Calculations on an O atom (bonded to 3 In; 3.05 Å from the defect) at interstitial H (charge -1; as H on metal; nearest metals In at 1.7 Å, Ga at 2.7 Å, Zn at 3.0 Å, Zn at 3.3 Å and Ga at 3.5 Å) in InGaZnO₄ (amorphous, low density, 5.24 g/cm³) with DFT (r2SCAN) (remark: such values missed their lab check; a learned potential made the glass; usually not the lowest form at this charge) yield a quadrupole coupling C_Q of ¹⁷O of 4.36 MHz and a field-gradient asymmetry η of 0.26.